Calculated properties

Q: What does PBEsol with the coupling to phonons give for Mg2PtSi in P63/mmc?
A: The Sommerfeld coefficient γ is 2.71 mJ/(mol K²).